Calculated properties

Crystal & Symmetry & Method & Shear modulus [GPa] & Young's modulus [GPa] \\
\hline
BiIn$_4$Te$_3$ & I4/mmm, no. 139 & r2SCAN+rVV10 & 22 & 58 \\
MnO$_{20}$Ru$_4$Sr$_{10}$ & I4/mmm, no. 139 & r2SCAN & 79 & 200 \\
Sn$_2$Te$_5$ & C2/m, no. 12 & r2SCAN+rVV10 & 11 & 29 \\
CaCrNbO$_6$Sr & Pc, no. 7 & r2SCAN+U & 99 & 252 \\
Cr2GeTeO8 & Cmmm & r2SCAN+U & 125 & 317 \\
AlC$_4$Ta$_3$ & Pm$\bar{3}$m, no. 221 & r2SCAN & 225 & 545 \\
GeLi$_2$O$_3$ & C2/c, no. 15 & r2SCAN & 90 & 218 \\
CaCd$_2$Sb$_2$ & P$\bar{3}$m1, no. 164 & r2SCAN & 23 & 58 \\
BaCuSn$_2$ & Cmcm, no. 63 & LDA & 33 & 83 \\
Mg2Cu3Si & P63/mmc & r2SCAN & 73 & 180 \\
CaMgPt & Pnma, no. 62 & r2SCAN & 30 & 80 \\
Cu11Nb6O26 & P-1 & r2SCAN+U & 41 & 106 \\
K$_2$O$_5$Ti$_2$ & C2/m, no. 12 & r2SCAN & 33 & 86 \\
Mg$_5$O$_6$V & C2/m, no. 12 & r2SCAN & 130 & 312 \\
PbZnVO4(OH) & P212121 & r2SCAN+U & 38 & 100 \\
Sc3GeS2 & Immm & PBEsol & 63 & 156 \\
O$_3$YZr & C2, no. 5 & r2SCAN & 81 & 209 \\
Li2ZrS3 & C2/m & r2SCAN+D4 & 35 & 86 \\
Ca3Mg4Sn4 & Immm & r2SCAN & 31 & 76 \\
BaCuAs & P63/mmc & r2SCAN & 38 & 93 \\
AuIn$_3$Pd$_4$ & P4/mmm, no. 123 & r2SCAN+rVV10 & 29 & 82 \\
Ba$_3$O$_4$Sr & Pm$\bar{3}$m, no. 221 & r2SCAN & 41 & 105 \\
Ho2ZnSb4 & P-4m2 & r2SCAN & 32 & 83 \\
elpasolite CrF$_6$NaRb$_2$ & - & r2SCAN+U & 29 & 73 \\